{"formula": "rhombohedral SrPbSn2O6", "sg": "No. 146", "case": "[0001] axis strained by +1.6%, remaining dimensions unchanged", "xc": "PBEsol+D3(BJ)", "strain energy [meV per atom]": 1.158, "longitudinal stress in uniaxial tension (+) or compression (−) [GPa]": 1.870}
{"formula": "tetragonal RuNiCuAl2", "sg": "No. 107", "case": "[110] axis strained by +2.4%, remaining dimensions unchanged", "xc": "SevenNet-l3i5 (machine-learned potential)", "strain energy [meV per atom]": 5.952, "longitudinal stress in uniaxial tension (+) or compression (−) [GPa]": 6.087}
{"formula": "alpha-SnS", "sg": "Pnma", "case": "+2% uniaxial strain along [001], other dimensions held", "xc": "PBEsol", "remark": "doubtful: it relaxed to a cell whose proportions differ from the given one's by over 8%", "strain energy [meV per atom]": 1.230, "longitudinal stress in uniaxial tension (+) or compression (−) [GPa]": 0.809}
{"formula": "Pt3SSe2Te3", "sg": "P3m1", "case": "+2% uniaxial strain along [1-100]", "xc": "rVV10", "strain energy [meV per atom]": 2.854, "longitudinal stress in uniaxial tension (+) or compression (−) [GPa]": 1.969}
{"formula": "tetragonal zinc tin antimonide", "sg": "No. 122", "case": "under uniaxial strain of -1% in the [110] direction", "xc": "r²SCAN", "strain energy [meV per atom]": 0.757, "longitudinal stress in uniaxial tension (+) or compression (−) [GPa]": -0.761}
{"formula": "cubic Ba2TlTaO6", "sg": "No. 225", "case": "under uniaxial strain of -1.6% in the [001] direction", "xc": "r²SCAN", "strain energy [meV per atom]": 2.199, "longitudinal stress in uniaxial tension (+) or compression (−) [GPa]": -2.993}
{"formula": "triclinic Sn3Pb5O12", "sg": "No. 1", "case": "(001) in-plane biaxial strain of +1%", "xc": "MACE-MPA-0 (machine-learned potential)", "strain energy [meV per atom]": 1.398, "average in-plane normal stress (+ tensile, − compressive) [GPa]": 1.420}
{"formula": "rhombohedral Mg2Cd3SeTe4", "sg": "No. 160", "case": "(10-10) in-plane biaxial strain of +0.8%", "xc": "r2SCAN+rVV10", "strain energy [meV per atom]": 0.790, "average in-plane normal stress (+ tensile, − compressive) [GPa]": 0.482}
{"formula": "alpha-tin monoxide", "sg": "No. 129", "case": "under uniaxial strain of -3% in the [110] direction", "xc": "optB88-vdW", "strain energy [meV per atom]": 8.307, "longitudinal stress in uniaxial tension (+) or compression (−) [GPa]": -4.602}
{"formula": "trigonal Hg2Mg4SeTe5", "sg": "No. 156", "case": "under uniaxial strain of +0.8% in the [11-20] direction", "xc": "r²SCAN", "strain energy [meV per atom]": 0.241, "longitudinal stress in uniaxial tension (+) or compression (−) [GPa]": 0.287}
{"formula": "trigonal calcium nitride", "sg": "No. 164", "case": "(10-10) in-plane biaxial strain of -2.4%", "xc": "r²SCAN", "strain energy [meV per atom]": 3.051, "average in-plane normal stress (+ tensile, − compressive) [GPa]": -1.154}
{"formula": "tetragonal B3N2P", "sg": "No. 119", "case": "(110) in-plane biaxial strain of +1.5%", "xc": "r²SCAN", "strain energy [meV per atom]": 6.593, "average in-plane normal stress (+ tensile, − compressive) [GPa]": 9.382}